Q: What does DD-PBE0 give for a substitutional chlorine impurity (Cl_O) in amorphous In-Ga-Zn-O of composition In:Ga:Zn = 2:3:1 (O site, first coordination shell in the undefected structure: 2 Ga (1.84, 1.85 Å) + 1 In (2.16 Å)) (remark: a learned potential made the glass; not checked against measurements; one site in one model; the ion has left its site, so it's more like an interstitial near a neutral vacancy)?
A: The transition level below conduction band (+1/-1) is 0.06 eV.

Task: estimate the rev-vdW-DF2//r²SCAN+rVV10 result for the reaction O-[C4H12NSi]* + MoOCl4 → O-MoOCl3* + [C4H12NSi]Cl at a full inhibitor layer of bis(dimethylamino)dimethylsilane (bound by SiMe2(NMe2)2 + H* → SiC4H12N* + C2H7N; 1.8 per nm²), less one molecule per cell, on a-Al2O3 slab with 7.2 surface OH per nm² (1.11 nm² surface unit cell) (remark: not checked against measurements; an unconfirmed saddle; one patch of a glass that a learned potential made; other bonds change too; the slab has a lower form).
Answer: transition-state energy (relative to the separated reactants) -0.54 eV and activation barrier (from the adsorbed state) 0.22 eV

Q: What does vdW-DF2 give for SiMe3Cl adsorbed on bare θ-TaN(0001), ending in Ta (coverage 1.12 per nm², reacted: split into SiC2H6 (on Ta), CH3 (on Ta) and Cl (on Ta), 1 Si-C and 1 Si-Cl bonds opened) (remark: the same calculation in r2SCAN+rVV10 missed its lab check; the surface is metastable, as it has a lower form; other products may be lower)?
A: The reactive adsorption energy from the gas (negative if exothermic) is -1.87 eV.

Q: What does r²SCAN give for SnO2 (P42/mnm) with Zr on 3.12% of the Sn sites (8.6×10²⁰ cm⁻³) (periodic array of neutral dopants, at the undoped r2SCAN lattice, no spin-orbit coupling) (remark: not checked against measurements)?
A: The dopant scattering potential for electrons (rms matrix element times cell volume, between states 0.66 Å⁻¹ apart and 1.28 eV from the band edge) is 69 eV Å³.

Q: What does HSE06 on r²SCAN geometries give for a Zn atom (neighbours O at 1.85, 1.92 and 2.02 Å; H at 1.65 Å; nearest metal Zn at 2.85 Å; 1.65 Å from the defect) at interstitial H (charge 0; as H on metal; nearest metals Zn at 1.6 Å, Zn at 2.1 Å, Zn at 2.8 Å, Zn at 3.2 Å and In at 3.3 Å) in amorphous In-Ga-Zn-O (In:Ga:Zn = 1:1:2) (remark: a learned potential made the glass; the structure isn't a minimum in HSE06; the isotropic part lacks core polarization; this form is never the stable one in HSE06)?
A: The isotropic ⁶⁷Zn hyperfine coupling is -2.1 MHz, the principal ⁶⁷Zn hyperfine value (smallest in size) is -4.2 MHz, the principal ⁶⁷Zn hyperfine value (middle in size) is 24.3 MHz and the principal ⁶⁷Zn hyperfine value (largest in size) is -26.3 MHz.

Q: What does ωB97X-D3(BJ) give for gaseous SiH2(SMe2)⁻ (doublet, in loosely held pieces, anion of: (dimethyl sulfide)dihydridosilicon)?
A: The Hirshfeld charge on the Si atom is -0.53 e and the Hirshfeld spin population on the Si atom is 0.87.

Q: What does r²SCAN give for Hf0.5Zr0.5O2:Si (6.25 cat%) in the monoclinic P21/c phase (epitaxially strained to the (001) plane of the polar phase at 0% biaxial strain, in its own lowest-energy orientation, single Hf15Zr15Si2O64 SQS) (remark: not checked against measurements; the monoclinic phase is strongly distorted)?
A: The shortest edge of the pseudocubic cell is 5.034 Å, the middle edge of the pseudocubic cell is 5.185 Å and the longest edge of the pseudocubic cell is 5.320 Å.

Q: What does r²SCAN+rVV10//rev-vdW-DF2 give for the reaction CH3CNCH3* + O* → CH3NCCH2* + OH* on the Ru(10-11) surface (remark: not checked against measurements)?
A: The reaction energy (each species adsorbed separately) is 0.20 eV.